Simulation summary

We ran HISS on ordered Mg₀.₅Zn₀.₅S (Pna2₁) and found that its calculated Eg^dir is 4.584 eV.

We ran HSE06 on KNa3Se2 (P-4m2) and found that its calculated Eg^dir is 2.952 eV.